Computed values

bare Rh(111) slab, surface Rh atom (bonded to 9 Rh, and to Co of the adsorbate; level with the adsorbate-free surface's top heavy atom) beside intact adsorbed CoCp2, coverage = 1.01/nm2
functional: r2SCAN ΔSCF on r2SCAN+rVV10 geometries
remark: its lab check passed, but had no case like this; partly dissociated, with a bond stretched by over 18%; includes a rearrangement of the slab
E_B(Rh 3d5/2) (E_F = 0, calibrated to one experimental line): 306.94 eV
Rh 3d5/2 BE shift from the substrate signal: -0.28 eV
Rh 3d5/2 core-level shift excluding final-state screening, relative to the same line of the substrate: -0.38 eV
ΔBE_final(Rh 3d5/2) vs. substrate peak: 0.10 eV